DFT results

We ran r²SCAN+rVV10 on monoclinic Hf2K2MnTe6 in C2/m, monoclinic and found that its effective electron mass at 2° to the a direction is 0.48 m_0, its effective electron mass in the b direction is 0.71 m_0 and its effective electron mass at 2° to the ab-plane normal is 3.9 m_0.

When MgBrCl in P21/m is calculated with r²SCAN+rVV10, the effective electron mass in the b direction is 0.32 m_0, the electron effective mass along [100] is 0.32 m_0 and the effective mass of electrons along the ab-plane normal is 0.40 m_0.

We ran DFT-r2SCAN on orthorhombic Nb3O12RbTe2 in Pbcm, orthorhombic and found that its electron effective mass along [001] is 0.55 m_0, its effective electron mass in the b direction is 5.8 m_0 and its electron effective mass along [100] is 10 m_0.

When triclinic AuBi2F12 in P-1, triclinic is calculated with r²SCAN+rVV10, the electron effective mass along a direction 19° from [11−1] is 0.82 m_0, the electron effective mass along a direction 15° from [1−1−1] is 1.0 m_0 and the electron eff. mass (26° off the (100) normal) is 1.2 m_0.

We ran DFT-r2SCAN on Na2Mg2NiH6 in Pnma and found that its electron effective mass along [100] is 0.41 m_0, its effective electron mass in the b direction is 0.62 m_0 and its electron effective mass along [001] is 1.2 m_0.

We ran r²SCAN+rVV10 on orthorhombic Cl5O2Pa2 in Cmmm, orthorhombic and found that its effective electron mass in the b direction is 8.2 m_0 and its electron effective mass along [100] is 21 m_0.

We ran r²SCAN+rVV10 on triclinic C11H17NO3S in P-1, triclinic and found that its electron effective mass along a direction 7° from [1−10] is 15 m_0, its effective electron mass at 18° to the ab-plane normal is 31 m_0 and its electron effective mass along a direction 18° from [110] is 36 m_0.

When triclinic C22H22Ag2N8O6S2 in P-1, triclinic is calculated with r²SCAN+rVV10, the electron effective mass along [100] is 3.6 m_0.

When orthorhombic Cl5CsTl4 in Immm, orthorhombic is calculated with r²SCAN+rVV10, the effective electron mass in the b direction is 0.45 m_0, the electron effective mass along [100] is 0.47 m_0 and the electron effective mass along [001] is 0.87 m_0.

We ran r²SCAN+rVV10 on monoclinic Cs3LaS6Sm2 in C2/m, monoclinic and found that its effective electron mass in the b direction is 0.49 m_0, its effective electron mass at 3° to the a direction is 0.50 m_0 and its effective electron mass at 3° to the ab-plane normal is 0.60 m_0.

We ran r²SCAN+U on monoclinic F8Hg2V in C2/m, monoclinic and found that its effective electron mass at 11° to the a direction is 5.5 m_0, its effective electron mass at 11° to the ab-plane normal is 10 m_0 and its effective electron mass in the b direction is 17 m_0.

When tetragonal GeTe4Zn2 in I-42m, tetragonal is calculated with r²SCAN+rVV10, the in-plane (ab) electron effective mass is 0.44 m_0 and the electron effective mass along [001] is 0.57 m_0.

When monoclinic AlPSe in C2/m, monoclinic is calculated with r²SCAN+rVV10, the effective electron mass in the b direction is 0.12 m_0, the electron effective mass along a direction 20° from [101] is 1.0 m_0 and the electron effective mass along a direction 16° from [10−1] is 1.6 m_0.

We ran r²SCAN+rVV10 on orthorhombic Br2ClFK4 in Imma, orthorhombic and found that its effective electron mass in the b direction is 0.43 m_0, its electron effective mass along [001] is 0.46 m_0 and its electron effective mass along [100] is 0.47 m_0.

When orthorhombic BaPtPuS3 in Cmcm, orthorhombic is calculated with DFT-r2SCAN, the electron effective mass along [100] is 8.1 m_0 and the electron effective mass along [001] is 19 m_0.

When rhombohedral NpO6Pb2Sr in R3, rhombohedral is calculated with DFT-r2SCAN, the in-plane (ab) electron effective mass is 13 m_0 and the electron effective mass along [001] is 25 m_0.

When triclinic B2Cs2Li2O15P4 in P-1, triclinic is calculated with DFT-r2SCAN, the electron effective mass along a direction 20° from [111] is 0.51 m_0, the electron effective mass along a direction 26° from [10−1] is 0.54 m_0 and the electron effective mass along a direction 26° from [1−10] is 0.57 m_0.

We ran DFT-r2SCAN on orthorhombic Fr2N2O5 in Ima2, orthorhombic and found that its electron effective mass along [001] is 3.1 m_0, its electron effective mass along [100] is 8.0 m_0 and its effective electron mass in the b direction is 15 m_0.

When monoclinic Ag4MnS8Y3 in C2/m, monoclinic is calculated with DFT-r2SCAN, the effective electron mass in the b direction is 0.24 m_0, the me* at 5° from c is 0.42 m_0 and the electron eff. mass (5° off the (100) normal) is 1.6 m_0.

We ran r²SCAN+rVV10 on monoclinic C4H11NO2 in P2_1/c, monoclinic and found that its electron effective mass along a direction 11° from [10−1] is 0.88 m_0, its effective electron mass in the b direction is 1.4 m_0 and its electron effective mass along a direction 24° from [101] is 1.5 m_0.

When monoclinic FeNaSe2 in C2/c, monoclinic is calculated with DFT-r2SCAN, the me* at 2° from c is 3.1 m_0, the effective electron mass in the b direction is 6.0 m_0 and the electron eff. mass (2° off the (100) normal) is 9.7 m_0.

We ran DFT-r2SCAN on orthorhombic B5BaF3O7 in Cmc2_1, orthorhombic and found that its effective electron mass in the b direction is 0.57 m_0, its electron effective mass along [001] is 0.68 m_0 and its electron effective mass along [100] is 0.72 m_0.

We ran r²SCAN+rVV10 on monoclinic Ag2BrCl2Cs in P2_1/m, monoclinic and found that its me* at 16° from c is 0.44 m_0, its effective electron mass in the b direction is 0.52 m_0 and its electron eff. mass (16° off the (100) normal) is 0.54 m_0.

We ran r²SCAN+U+rVV10 on trigonal Br6NiRbRh in P312, trigonal and found that its in-plane (ab) electron effective mass is 6.9 m_0 and its electron effective mass along [001] is 6.1 m_0.

When orthorhombic Ga4SnTe7 in Pmn2_1, orthorhombic is calculated with r²SCAN+rVV10, the effective electron mass in the b direction is 0.36 m_0, the electron effective mass along [100] is 0.96 m_0 and the electron effective mass along [001] is 2.4 m_0.

When C13H10Br2N2O in C2/c is calculated with r²SCAN+rVV10, the effective electron mass at 23° to the ab-plane normal is 1.4 m_0, the effective electron mass in the b direction is 2.8 m_0 and the electron effective mass along a direction 5° from [10−1] is 4.3 m_0.

We ran r²SCAN+rVV10 on tetragonal GeSe in I4/m, tetragonal and found that its in-plane (ab) electron effective mass is 0.43 m_0 and its electron effective mass along [001] is 0.21 m_0.

We ran r²SCAN+U+rVV10 on monoclinic Cl6HgKNi in C2, monoclinic and found that its effective electron mass in the b direction is 2.3 m_0, its electron effective mass along [100] is 4.0 m_0 and its effective mass of electrons along the ab-plane normal is 24 m_0.

We ran r²SCAN+rVV10 on monoclinic CaSe4Tl2U in P2/m, monoclinic and found that its electron effective mass along a direction 14° from [10−1] is 0.80 m_0, its effective electron mass in the b direction is 2.0 m_0 and its electron effective mass along a direction 8° from [101] is 7.4 m_0.

We ran r²SCAN+rVV10 on RbKIn2Cl8 in I-4 and found that its in-plane (ab) electron effective mass is 0.59 m_0 and its electron effective mass along [001] is 0.70 m_0.

When monoclinic N3Na4Os in Cc, monoclinic is calculated with DFT-r2SCAN, the electron effective mass along [100] is 5.6 m_0 and the effective electron mass in the b direction is 17 m_0.

We ran DFT-r2SCAN on rhombohedral Mg3MoO6 in R3, rhombohedral and found that its in-plane (ab) electron effective mass is 2.2 m_0 and its electron effective mass along [001] is 8.4 m_0.